{"compound": "Cu3ZnV4O14", "space_group": "P1", "method": "r2SCANh", "computed band gap Eg [eV]": 2.72}
{"compound": "monoclinic bismuth scandium oxide BiScO4", "space_group": "P2/c", "method": "G0W0 with spin-orbit coupling", "computed band gap Eg [eV]": 2.98}
{"compound": "monoclinic magnesium scandium aluminum oxide MgScAlO4", "space_group": "P2/m", "method": "HSE", "computed band gap Eg [eV]": 5.93}
{"compound": "rhombohedral CaMnC2O6", "space_group": "R-3", "method": "r2SCAN+U", "computed band gap Eg [eV]": 4.46}
{"compound": "HfO2", "space_group": "Pca21", "method": "DD-RSH-CAM with spin-orbit coupling", "computed band gap Eg [eV]": 7.09, "experimental value": "HfO2 (monoclinic, P21/c): band gap 6.0 eV (approximate)"}
{"compound": "monoclinic magnesium manganese oxide Mg2Mn3O8", "space_group": "C2/m", "method": "r2SCAN+U", "computed band gap Eg [eV]": 2.52}
{"compound": "tetragonal potassium indium telluride KInTe2", "space_group": "I4/mcm", "method": "HSE", "computed band gap Eg [eV]": 1.81}
{"compound": "orthorhombic calcium titanium tin oxide CaTi2SnO6", "space_group": "Amm2", "method": "HSE", "computed band gap Eg [eV]": 2.87}
{"compound": "monoclinic Mg6SeS5", "space_group": "C2/m", "method": "DD-r2SCANH with spin-orbit coupling", "computed band gap Eg [eV]": 4.31}
{"compound": "orthorhombic CuGeAsS", "space_group": "Pmn2_1", "method": "HSE", "computed band gap Eg [eV]": 0.85}
{"compound": "monoclinic MgAg2SiSe4", "space_group": "Pc", "method": "HSE", "computed band gap Eg [eV]": 2.36}
{"compound": "stannite ZnCu2SiSe4", "method": "r²SCAN", "computed band gap Eg [eV]": 0.80, "experimental value": "ZnCu2SiSe4 (orthorhombic, wurtzite-derived, Pmn21): band gap 2.2 eV"}